DFT results

We ran WC on Cd2SeS [Cmmm] (remark: doubtful: it includes the strain energy of another functional's geometry) and found that its mixing energy relative to CdS and CdSe in the P42/mnm structure is 2.681 meV per atom.